First-principles data

- W$_4$MnFeB$_4$ (P4/m): PBEsol computed band gap E$_g$ 0.00 eV
- GeSiO4 (F-43m): PBE0@PBE computed band gap E$_g$ 7.01 eV
- La$_2$PtAuAl$_6$ (Cm), pressurized to 4 GPa: PBEsol computed band gap E$_g$ 0.00 eV
- PtPdTeSe$_3$ (Pc), +1% (001) biaxial strain: rev-vdW-DF2 computed band gap E$_g$ 0.00 eV
- Ga3PAsSb (Imm2), +2.4% uniaxial strain along [001]: HSE06@PBE computed band gap E$_g$ 0.89 eV
- ordered GaP$_{0.5}$As$_{0.5}$ (P3m1), -3% biaxial strain parallel to (10-10), zero out-of-plane strain: GW (G0W0 from PBE) computed band gap E$_g$ 1.44 eV; vs experiment: unstrained GaP0.5As0.5 (alloy, F-43m): band gap = 2.05 eV
- MnCoPt$_6$ (P4/mmm): LDA (VWN) computed band gap E$_g$ 0.00 eV
- Pb$_2$ZrTiO$_6$ (Pmm2), -2.25% (001) biaxial strain: SCAN computed band gap E$_g$ 2.70 eV
- Mg$_2$ZnO$_3$ (I4/mmm): PBE0@PBE computed band gap E$_g$ 5.05 eV
- GeSb$_2$S$_4$, two-dimensional crystal, -0.5% in-plane biaxial strain: r²SCAN computed band gap E$_g$ 0.38 eV
- TiSiO4 (Cmmm): BLYP computed band gap E$_g$ 1.06 eV
- wurtz-stannite Li$_2$CdSnS$_4$, +1.5% (010) biaxial strain: mBJ computed band gap E$_g$ 3.03 eV; vs experiment: unstrained Li2CdSnS4 (orthorhombic, Pmn21): band gap = 3.26 eV
- RuCoNi$_2$Si$_8$ (Cm): AM05 computed band gap E$_g$ 0.00 eV
- Pb$_3$SSe$_2$ (C2/m), +3.6% biaxial strain parallel to (001), zero out-of-plane strain: r²SCAN (remark: doubtful) computed band gap E$_g$ 0.67 eV
- ordered In$_{0.5}$Al$_{0.5}$N (P3m1), 50% unlike-species pairs, P3m1 ordering: HSE06 computed band gap E$_g$ 1.97 eV; vs experiment: In0.5Al0.5N (alloy, wurtzite, P63mc): optical gap = 2.56 eV (film, sputtered on sapphire, degenerate n-type 10^20-10^21 cm-3, Burstein-Moss shifted)
- TiSiC$_2$ (P6$_3$mc): HSE06 computed band gap E$_g$ 1.86 eV